| Compound | Space group | Case | Method | Remark | Isotropic component of the aluminum-27 hyperfine interaction [MHz] | ²⁷Al anisotropic hyperfine constant b (A∥ = a + 2b) [MHz] |
|---|---|---|---|---|---|---|
| wurtzite AlN | P63mc | B on Al's site next to Mg on Al's site, charge +1, spin 1, about Cs symmetry, nucleus: Al with 4 N at 1.87 to 1.91 Å, 6.03 Å from the atom with the most spin | DD-PBE0 on HSE06 geometries | the isotropic part lacks core polarization | -13.1 | 0.83 |